1. hydrogen interstitial (H_i) in a-In-Ga-Zn-O with In:Ga:Zn = 2:3:1, mean over O sites with In2Ga1Zn1 coordination: r²SCAN (remark: a learned potential made the glass; not checked against measurements) relative site energy versus the average O site (q = +1) 0.11 eV
2. Ag_Al at the Σ5 (310)[001] STGB of CsCl-type NiAl, solute replacing Al at 1.3 Å from the GB plane, coverage of 1 atom per 0.78 nm²: r²SCAN (remark: not checked against measurements) E_seg relative to a substitutional site in bulk NiAl (negative if bound) -0.70 eV
3. gaseous RhH2F, name: fluorodihydridorhodium: ωB97M-V without VV10//ωB97X-D3(BJ) (remark: not checked against measurements; a species has a lower, rearranged form) isotropic static electronic polarizability 5.26 Å^3
4. B2 PdAl [Pm-3m, cubic], r2SCAN-optimized geometry: r²SCAN+SOC + Boltzmann transport with a constant mean free path (remark: the same calculation in r2SCAN missed its lab check) ordinary Hall coefficient for ωcτ ≪ 1 at 295 K (RH < 0 for electrons) 0.649 ×10⁻¹⁰ m³/C
5. the aqueous oxidation of the Si-C bond of Si(OH)3-CH2SiH3 (a cluster model of SiC or SiCO) by H2O2 with F⁻, 3 further explicit waters, etchant at 1 mol/L, its parts already together, multistep oxidation: ωB97M-V/C-PCM//B3LYP-D4 (remark: this method missed its lab check; the change with temperature is unreliable) log10 of the pseudo-first-order Eyring rate constant per bond in s⁻¹ at 80 °C and 1 mol/L preassociated etchant -11.7
6. B3-type GaN with cation-site occupancies of 4.17% Ca and 2.08% Nb, no applied stress, one SQS realization with cell contents Ga45Ca2NbN48: r²SCAN+rVV10 average effective coordination number of Ga 4.0, average bond distance of Ga to its bonded neighbors 1.948 Å, average effective coordination number of Nb 4.0, average bond distance of Nb to its bonded neighbors 1.951 Å, average effective coordination number of Ca 4.0, average bond distance of Ca to its bonded neighbors 2.221 Å
7. titanium–rhodium neutral-atom pair in isolation, lowest-lying state found, central collision (b = 0), energy in the centre-of-mass frame: scalar-relativistic Hartree-Fock (remark: not checked against measurements) classical turning point at 3000 eV 0.4075 Å
8. rutile SnO2 [P42/mnm, tetragonal], Au interstitial defect, dopant-favourable growth limit, μ_Au − μ_Au(elemental) = 0 eV: r²SCAN with HSE06 band edges + a hydrogenic model with r²SCAN's band mass (remark: a lower state may be missing; not checked against measurements) ΔEf(q = 0) with the Fermi energy at the VBM 6.04 eV
9. OH/H2O-terminated GaN(0001) (3:1 ratio, all surface Ga atoms capped), band of the O-H stretch of hydrogen-bonded OH2 bonded to Ga (the 5th highest in wavenumber of 5 such; one mode per cell), computational cell 1.0 nm² in area: PBEsol (remark: the slab has an unscreened polarization field) average length of the bonds undergoing the stretching vibration 1.047 Å
10. reaction MoBr4* + SiCl3* → MoBr3* + SiBrCl3* on Mo/Si-terminated tetragonal MoSi2(110): rev-vdW-DF2 (remark: this method missed its lab check; close to its periodic image, so may depend on the cell's size; a much lower path may exist) transition-state energy relative to the separately adsorbed reactants 1.45 eV
11. amorphous Na2Si2O5, reaction Si-O + H2O → Si-OH + H-O of one molecule with one Si-O bond, at one 1.57 Å bond picked for a low transition state, with the attacked Si bonded to 4 O, and the leaving O to 1 Si and 3 Na at angles of 92°, 100° and 147° to the bond: PBE0-D3(BJ) on r²SCAN+rVV10 geometries (remark: barely checked against measurements; a learned potential made the glass; other bonds change too; probably about 0.2 eV too low, to judge by coupled cluster on molecules; the search is unsure in glasses with a metal; the attacked bond doesn't fully break) saddle-point energy (isolated molecule + pristine glass taken as zero) 0.08 eV
12. bare m-HfO2(-111) surface, C atom (in C6H16NSi; bonded to 3 H and C; one of 4 alike) of reacted SiH3(NiPr2) (split into C6H16NSi (on O) and H (on Hf)), adsorption density 0.76 nm⁻²: HSE06 ΔSCF on r²SCAN+rVV10 geometries (remark: not checked against measurements; other products may be lower) ΔBE(C 1s) vs. C bonded to 3 H and C in SiH3(NiPr2)(g) -0.14 eV
13. Si(100)-(2×1) surface with all dimers doubly occupied by H (one per dimer atom), recoil ejection of SiH from the surface, SiH recoiling as a unit along the outward normal, bound to the surface by 3 Si–Si bonds, its Si initially 1.39 Å below the uppermost atom, 1.18 nm² supercell at 0 K: r²SCAN+rVV10 on r²SCAN geometries (remark: the same calculation in r2SCAN missed its lab check on differences between elements' cohesive energies) neutral SiH removal energy at frozen geometry 7.25 eV
14. (0001)-cut slab of B4 (wurtzite, P63mc) ZnO with 6 cationic layers and vacuum on both sides, 2×2 supercell, 2 NH2⁻ adsorbed on the positive surface and as many H⁺ on the negative surface per 36 Å² cell: r²SCAN+rVV10 (remark: not checked against measurements; sensitive to the arrangement of H) vacuum level on the side the polarization points toward minus that on the opposite side -0.20 eV
15. GaMe3 adsorbed on fluorinated bixbyite In2O3(111), with 3.4 bridging F per nm², adsorbed without dissociation, 0.56/nm²: ωB97M-V//r²SCAN+rVV10 (remark: not checked against measurements; at best metastable, as a reacted form is lower in r2SCAN+rVV10) adsorption energy, negative when adsorption is favourable -1.37 eV
16. CH3C(CH)OH(ads) → CH2C(CH)OH(ads) + H(ads) on the Rh(111) surface: rev-vdW-DF2 (remark: this method missed its lab check) reaction barrier measured from the adsorbed reactant 0.57 eV
17. a-TiO2 slab with 4.1 surface OH per nm², reaction [C2H3O2]* + Ti(NMe2)4 → NMe2* + [C2H3O2]Ti(NMe2)3* (Ti(NMe2)4 = tetrakis(dimethylamido)titanium) at a full inhibitor layer of acetic acid (bound by AcOH + OH* → C2H3O2* + H2O; 4.1 per nm²), surface cell area 1.46 nm², p = 10 Pa: transition-state theory on r²SCAN+rVV10 (remark: not checked against measurements; from a constrained structure, not a true saddle; one patch of a glass that a learned potential made; the constraint may raise the top; the top lies beyond the product, and no barrier on the way was located; with estimated vibrations) log10 A (s⁻¹), reaction from the adsorbed state, 250 °C 7.6
18. Br/Ir(111) with 7.9 Br atoms nm⁻² adsorbed on the originally clean surface, periodic surface cell, 0.76 nm² in area: rev-vdW-DF2//r²SCAN+rVV10 (remark: r2SCAN+rVV10 missed its lab check on level shifts) work function 5.41 eV, work function change upon surface modification -0.36 eV
19. HfO2/SiO2 on Si0.75Ge0.25(001) strained to Si, added P atom (bonded to 1 O at 1.66 Å, 1 Si at 2.29 Å and 1 Ge at 2.33 Å; 0.5 Å into the Si0.75Ge0.25 from the Si0.75Ge0.25/SiO2 interface at the channel's upper face) at a Si dangling bond (backed by one Ge, one O and one Si) with P in place of the Si (charge 0; 0.5 Å into the Si0.75Ge0.25 from the Si0.75Ge0.25/SiO2 interface at the channel's upper face) in a stack: PBEsol ΔSCF on HSE06 geometries (remark: atoms' shifts narrowly missed their lab check; one small model of the interface; the alloy is an ordered stand-in) binding energy Eb of phosphorus 2p3/2 electrons from the top of the Si0.75Ge0.25 valence band, anchored to one experimental line 130.08 eV
20. freestanding (100)-oriented film of GeO2 in the α-PbO2 structure (Pbcn, 4 cation layers thick), clean slab, indexed to a 4.3 × 5.3 × 4.8 Å bulk cell: PBEsol on r²SCAN+rVV10 geometries (remark: not checked against measurements) E_surf (mean of both faces) 1.63 J/m^2, E − E_bulk(rutile, P42/mnm) 744.8 meV per cation, excess energy of the underlying bulk polymorph over bulk rutile (P42/mnm) 98.0 meV per cation, abs(E_vac(top face) − E_vac(bottom face)) 0.00 eV
21. monoclinic HfZrO4 [Pc, monoclinic], Al-on-Zr substitution adjacent to a F-on-O substitution, polar orthorhombic phase, Hf and Zr in alternate (001) planes, charge 0, on the O site with 2 Zr at 2.04 to 2.16 Å and 1 Hf at 2.13 Å, atom: Hf with 6 O at 2.01 to 2.19 Å and 1 F at 2.39 Å, 2.4 Å from the defect: HSE06 ΔSCF on r²SCAN geometries (remark: such values missed their lab check, which had only other elements; the frozen core may make Hf's shifts 10 to 20% too large) Hf 4f XPS chemical shift relative to the defect-free host 0.26 eV
22. low-density a-InGaZnO4 model with ρ = 4.75 g·cm⁻³, O atom (bonded to 3 In; 3.38 Å from the defect) at an O vacancy holding one H (charge -1; as H on metal; the missing O was bonded to 2 In and 1 Zn; nearest metals In at 1.4 Å, In at 2.4 Å, Zn at 2.6 Å, Ga at 3.1 Å and In at 3.7 Å): LAK on r²SCAN geometries (remark: such values missed their lab check; a learned potential made the glass; metals trap two of the electrons, and in HSE06 such forms are almost never as stable as charge +1) C_Q(¹⁷O) 5.27 MHz
23. cubic TiN [Fm-3m, cubic], random distribution of C on the N sublattice, concentration 12% on the nitrogen sublattice, 5.8 per 100 sites overall, frozen ions, orientationally averaged: r²SCAN + Kubo-Greenwood on PBEsol geometries (remark: not checked against measurements) residual electrical resistivity 3.7 micro-ohm cm, specific residual resistivity of the defects ρ0/c 0.64 μΩ cm per % of sites
24. the aqueous cleavage of the Si-O bond of Si(OH)2-O in the ring Si(OH)2O(Si(OH)2O)3 (a cluster model of SiO2) by H3PO4, 3 further explicit waters, etchant at 1 mol/L, associative path: ωB97M-V/SMD//B3LYP-D4 (remark: this method missed its lab check) effective activation Gibbs energy at 25 °C (maximum rise above the lowest preceding minimum, reactants included) 63.9 kJ mol⁻¹, log10 of the Eyring rate constant per bond (s⁻¹) at 25 °C and 1 M etchant 1.6, base-10 logarithm of the second-order rate constant per bond in L/(mol·s) from the Eyring equation at 25 °C and infinite dilution 2.8